Simulation summary

SrMgCr(PO₄)₂ (No. 2) was studied in DFT-HSE06, where its calculated band gap equals 4.26 eV.
La4CoIn3 (P4/mmm) was studied in DFT-r2SCAN, where its calculated band gap equals 0.00 eV.
Mn₃Cr₃Se₈ (No. 166) was studied in DFT-HSE06, where its calculated band gap equals 0.00 eV.
NaTl₂PbBr₅ (No. 36) was studied in r²SCAN+rVV10, where its calculated band gap equals 2.87 eV.